Q: What does r2SCAN+rVV10 give for o-HfO₂ (Pca2₁, polar) ((111) film, -1% biaxial strain, homogeneous switching with exchange of the polar and spacer layers) (remark: this method missed its lab check; another path to the same state is lower; real films switch at far lower fields)?
A: The intrinsic coercive field from the path's steepest slope (forward) is 16.5 MV/cm and the intrinsic coercive field from the path's steepest slope (backward) is 16.5 MV/cm.